Computed values

Task: estimate the HSE06+D3 result for C4H3P3 (space group Pc).
Answer: mean distance from the P site to its first shell of neighbours 1.612 Å

Task: estimate the DFT (LDA) result for HgPbS (space group P3m1).
Answer: onset of strong absorption (10 per μm) 1.194 eV, reflectance at 589 nm 48.67 %, refractive index at 589 nm 4.641, extinction coefficient at 589 nm 2.084, refractive index at 193 nm 0.716 and extinction coefficient at 193 nm 1.496

Q: What does DFT (r2SCAN) give for Rb2TlCl5 (space group I4mm) (in the Cs2TlCl5 lattice)?
A: The onset of strong absorption (10 per μm) is 3.243 eV, the reflectance at 589 nm is 7.946 %, the refractive index at 589 nm is 1.785, the extinction coefficient at 589 nm is 0.000, the refractive index at 193 nm is 1.708 and the extinction coefficient at 193 nm is 0.066.

Task: estimate the PBEsol+D3(BJ) result for In4Bi (space group P-3m1) ([0001]–[11-20] shear strain: +2.4%).
Answer: density of states within about 0.2 eV of the Fermi level 0.417 states/eV per atom, energy relative to the unstrained cell 0.470 meV/atom and shear stress 0.236 GPa

Q: What does DFT (r2SCAN) give for InGaPAs (space group Pmm2) (+1.6% biaxial strain in the (001) plane)?
A: The hole mass (harmonic mean over directions) is 0.129 m_e, the energy relative to the unstrained cell is 3.838 meV/atom and the mean in-plane stress, positive in tension is 1.606 GPa.

Task: estimate the hybrid DFT (HSE06) result for Pt4Co4Si3Ge (space group Pm).
Answer: calculated band gap 0.00 eV

Task: estimate the DFT (r2SCAN) result for FeNi7 (space group P-6m2).
Answer: net moment 1.03 μB per atom

Experimentally, BaS (NaCl type, Fm-3m) has a smallest direct gap of 3.94 eV (single crystal, 2 K, direct gap at X point).
Q: What does SCAN0 give for BaS (space group P6_3/mmc)?
A: The calculated smallest direct gap is 4.023 eV.

Q: What does PET-MAD-S 1.6 (machine-learned potential) give for MgLi2SnSe4 (space group I-4)?
A: The volume is 25.8 Å³ per atom.

Q: What does DFT-PBEsol give for Hf5In4Al (space group P4/mmm)?
A: The calculated band gap is 0.00 eV.

Q: What does r2SCAN+SOC give for Cu7Tl (space group Fm-3m)?
A: The volume is 13.0 Å³ per atom.

Task: estimate the DFT (r2SCAN) result for Hf2NbMo3 (space group R-3m).
Answer: bulk modulus 191 GPa

Task: estimate the HSE06+D3(BJ) result for C4H5IN2O (space group P-1).
Answer: calculated band gap 4.59 eV

Q: What does HSE06+D3(BJ) give for Zr4S2Se5Te (space group P3m1) (-1.5% biaxial strain in the (0001) plane, other dimensions held)?
A: The calculated band gap is 0.00 eV.

Q: What does PET-OMAD-S (machine-learned potential) give for W2GaC (space group R3m) (in the Nb2GaC lattice)?
A: The shear modulus (Hill average) is 72.05 GPa, the Young's modulus (Hill average) is 183.1 GPa, the elastic constant C11 is 226.8 GPa, the elastic constant C12 is 72.65 GPa, the elastic constant C13 is 90.14 GPa and the elastic constant C33 is 240.9 GPa.

Q: What does DFT-PBEsol give for FrK2Ag3Sb2 (space group R-3m) (on the lattice of FrRb2Ag3Sb2)?
A: The bulk modulus is 16 GPa.

Task: estimate the DFT (r2SCAN) result for In2TaNbO8 (space group P2).
Answer: lattice constant a 4.855 Å, lattice constant b 5.807 Å, lattice constant c 5.170 Å, density 7.197 g/cm³, mean distance to the nearest neighbour 1.961 Å and β of the conventional cell 91.18 °

Task: estimate the DFT-PBEsol result for MnRu2Co3 (space group C2/m) (remark: doubtful).
Answer: lowest optical phonon at the zone centre (negative if imaginary) 131.4 cm⁻¹

Q: What does PET-MAD-S 1.6 (machine-learned potential) give for CaSr4O5 (space group C2/m)?
A: The shear modulus (Hill average) is 61.55 GPa, the Young's modulus (Hill average) is 151.0 GPa, the Poisson's ratio (Hill average) is 0.227, the longitudinal speed of sound in a polycrystal is 6.075 km/s, the transverse speed of sound in a polycrystal is 3.612 km/s and the elastic Debye temperature is 467.1 K.

Q: What does vdW-DF3-opt2 give for ScB2N3 (space group P6_3/m) (remark: doubtful: it includes the strain energy of another functional's geometry)?
A: The energy of formation is -1.16 eV per atom.

Q: What does vdW-DF-cx give for Ni3Cu5 (space group P4mm) (+2% [110] uniaxial strain)?
A: The density of states within about 0.2 eV of the Fermi level is 0.950 states/eV per atom.

Q: What does MACE-MPA-0 (machine-learned potential) give for Ni5PdSi3 (space group Amm2)?
A: The volume is 11.6 Å³ per atom.

Task: estimate the N12 result for BeTiIrAl (space group F-43m).
Answer: lowest optical phonon at the zone centre (negative if imaginary) 223.1 cm⁻¹ and birefringence (extraordinary less ordinary index) 0.000

Task: estimate the rev-vdW-DF2 result for InAsS (space group C2/m).
Answer: bulk modulus 21 GPa

Task: estimate the hybrid DFT (HSE06) result for UAgP2 (space group I4/mmm).
Answer: calculated band gap 0.00 eV

Task: estimate the DFT-PBEsol result for Sr3Ga2O6 (space group R-3c).
Answer: lowest optical phonon at the zone centre (negative if imaginary) 67.36 cm⁻¹, mean electronic relative permittivity 3.832, long-wavelength refractive index (mean over directions) 1.957 and birefringence (extraordinary less ordinary index) -0.051

Q: What does DFT-PBEsol give for Mn2Hf2CSi2 (space group I4/mmm) (FM ordering)?
A: The lattice constant a is 3.748 Å, the lattice constant c is 13.27 Å, the density is 9.532 g/cm³ and the mean distance to the nearest neighbour is 2.163 Å.

Task: estimate the DFT (r2SCAN) result for tetragonal CsO2 (space group I4/mmm) (-1.2% biaxial strain in the (001) plane) (remark: doubtful: the average over energy may be far from the value at the Fermi level itself, and can even change the other way).
Answer: density of states within about 0.2 eV of the Fermi level 2.295 states/eV per atom

Task: estimate the vdW-DF3-opt1 result for Cs3NaPd2H4 (space group Amm2).
Answer: volume 23.5 Å³ per atom

Q: What does DFT (LDA) give for SrIn (space group Cmcm) (remark: doubtful: it includes the strain energy of another functional's geometry)?
A: The energy of formation is -0.47 eV per atom.

Task: estimate the DD-PBE0 result for Al3LuSc2O9 (space group P3m1).
Answer: calculated band gap 4.61 eV

Task: estimate the GLLB-SC result for RbLiCuAs (space group P2_1/m) (+3% (001) biaxial strain, out-of-plane dimension fixed).
Answer: hole mass (harmonic mean over directions) 1.412 m_e